Simulation summary

(010) intermetallic Ta3V2Mo3 surface (space group Immm), 11.2 Å thin film by HSE12s (remark: doubtful: it includes the strain energy of another functional's geometry) -> surface energy σ 3.03 J m⁻²
AlCu (space group P21/m), (010) surface, 6.0 Å film by GGA-PBEsol -> surface energy σ 1.55 J m⁻²
(110) intermetallic BaPdIn surface (space group P2_13), 10.1 Å thin film by HSE (remark: doubtful: it includes the strain energy of another functional's geometry) -> surface energy σ 0.57 J m⁻²
niobium tungsten molybdenum carbide (Nb2WMoC4) (space group P3m1), (11-20) face, 4.4 Å thin film by r²SCAN -> surface energy σ 3.13 J m⁻²
W2B3 (space group Imm2), (100) surface, 4.5 Å film by N12 (remark: doubtful: it includes the strain energy of another functional's geometry) -> surface energy σ 4.05 J m⁻²
(001) intermetallic LaNiAu2 surface (space group Cmcm), 11.2 Å thin film by vdW-DF-C09 (remark: doubtful: it includes the strain energy of another functional's geometry) -> surface energy σ 1.81 J m⁻²
(100) In5PAs4 surface (space group I4/mmm), 7.9 Å thin film by r2SCAN+SOC (remark: doubtful: it includes the strain energy of another functional's geometry) -> surface energy σ 0.56 J m⁻²
rubidium potassium hydride (Rb4KH5) (space group R-3m), (11-20) face, 8.3 Å thin film by SCAN (remark: doubtful: it includes the strain energy of another functional's geometry) -> surface energy σ 0.29 J m⁻²
(010) intermetallic NiAu2CuSn2 surface (space group Immm), 8.3 Å thin film by SCAN+rVV10 (remark: doubtful: it includes the strain energy of another functional's geometry) -> surface energy σ 1.09 J m⁻²
calcium gold arsenide (CaAuAs) (space group P-6m2), (11-20) face, 19.5 Å thin film by r²SCAN -> surface energy σ 0.84 J m⁻²
(001) intermetallic V10Mo surface (space group C2/m), 11.2 Å thin film by r2SCAN+SOC (remark: doubtful: it includes the strain energy of another functional's geometry) -> surface energy σ 3.09 J m⁻²
(001) intermetallic FeAl5 surface (space group Pmma), 20.8 Å thin film by OFR2 (remark: doubtful: it includes the strain energy of another functional's geometry) -> surface energy σ 1.32 J m⁻²